DFT results

compound  symmetry  case  functional  remark  result  observed
Ba2YInSe5  Cmc2_1  (100) surface plane, a half-occupied layer of Ba2YInSe5 termination above Ba2YInSe5, from the bulk band edges  HSE06  -  electron affinity 3.25 eV  -
ZnMoO4  P-1  neutral Mo vacancy, site 2i at 0.49 0.01 0.24, Mo-rich  r²SCAN  -  defect formation energy 11.22 eV  -
FeCoAl  P3m1  (11-20) surface plane, FeCoAl termination above FeCoAl  r²SCAN  -  work function 4.66 eV  -
Sn2S3  P21/m  (100) surface, ending in S over Sn (out of SnS) and SnS, from the bulk band edges  r2SCAN+rVV10  -  electron affinity 4.71 eV  Sn2S3 (Pnma): electron affinity = 3.56 eV (single crystal, 300 K, XPS and IPES)
ordered ZnTe0.75Se0.25  P-43m  N_Se  HSE06  -  transition level above valence band (0/-1) 0.08 eV; transition level below conduction band (0/-1) 2.00 eV  -
Te2SO7  Pmn21  O and S on each other's sites, charge: 0  r2SCAN+rVV10  ends as another defect, in which an exchanged atom lies far from the site that it was given  energy to exchange two nearby atoms 9.48 eV  -
YMnSi  P4/nmm  (001) surface, ending in Y over Si  r²SCAN  -  work function 2.68 eV  -
DyZn2  Imma  (001) surface plane, 2 Zn termination above Dy  r²SCAN  -  surface energy 1.49 J/m²  -
beta-TeO2  -  (001) surface plane, a half-occupied layer of Te termination above a half-occupied layer of O, a half-occupied layer of O, a half-occupied layer of Te and Te  r2SCAN+rVV10  -  calculated gap at face 2.65 eV  -
KLaS2  R-3m  Va_S  HSE06  further charges may be stable  transition level above valence band (+2/+1) 2.21 eV; transition level below conduction band (+2/+1) 1.27 eV; transition level above valence band (+1/0) 3.26 eV; transition level below conduction band (+1/0) 0.22 eV  -
Sr2Bi2O5  P2_1/m  (101) surface plane, Bi termination above O (out of SrO), 2 O, Bi, Sr (out of SrO), Sr and 2 O, from the bulk band edges  HSE06  -  electron affinity 2.88 eV  -
Tb5Sb3  P63/mcm  (10-10) surface, ending in Sb over Tb  r2SCAN+rVV10  -  tensile surface stress averaged over directions 1.4 N/m  -
Sb2S2.25Se0.75  Pnma  substitutionally disordered alloy  HSE06  -  calculated band gap 1.71 eV  -
Ca2BN2F  Pnma  (001) surface plane, Ca termination above N  r²SCAN  -  surface energy 0.93 J/m²  -
B1 BaSe  -  F_Se  DD-RSH-CAM  -  transition level above valence band (+1/0) 3.40 eV; transition level below conduction band (+1/0) 0.04 eV  -
TlErS2  R-3m  (10-110) surface plane, S termination above TlEr, from the bulk band edges  r2SCAN+rVV10  4f levels left out  ionization potential 4.78 eV  -